DFT results

At the rev-vdW-DF2 level, an ordered monolayer of the phosphonic acid C12H27O3P (R-PO(OH)2 → RPO3* + H2, R = dodecyl) on bare Cu(100) surface (3.94 molecules per nm², 1 per cell) (remark: not checked against measurements) shows a monolayer formation energy per molecule from the uncoated substrate and the vapor (negative values favorable) of -2.20 eV, a reaction energy per unit area relative to the uncoated surface and gas-phase molecules (negative = favorable) of -8.7 eV/nm² and a φ (uncoated substrate) of 4.82 eV.
At the rev-vdW-DF2 level, an ordered monolayer of the phosphonic acid C6H7O3P (R-PO(OH)2 → RPO3H* + H*, R = phenyl, H* on a surface anion) on clean monoclinic HfO₂(001) (3.79 molecules per nm², 2 per cell) (remark: not checked against measurements; includes a rearrangement of the surface) shows a monolayer formation energy per molecule from the uncoated substrate and the vapor (negative values favorable) of -3.67 eV and a reaction energy per unit area relative to the uncoated surface and gas-phase molecules (negative = favorable) of -13.9 eV/nm².